With DFT (r2SCAN), we obtain for an O atom (bonded to 3 In and 1 Ga; 2.83 Å from the defect) at interstitial H (charge +1; as a hydroxyl; nearest metals Zn at 2.5 Å, Zn at 2.5 Å, In at 2.8 Å, In at 2.8 Å and Ga at 2.9 Å) in underdense amorphous InGaZnO4 of density 5.24 g/cm³ (remark: not checked against measurements; a learned potential made the glass; includes a lasting rearrangement of the glass; without the cell's charged background, about 0.2 eV higher per unit of positive charge; with the core hole its sign may differ) an initial-state O 1s core-level shift (CLS) from the mean O binding energy in the defect-free film of 0.60 eV and an O 1s BE shift (initial state only, same atom, defective minus pristine) of 0.25 eV.